Compound; Functional; Net moment [μB per atom]
NaCl-type tin monoarsenide; DFT (PBE); 0.00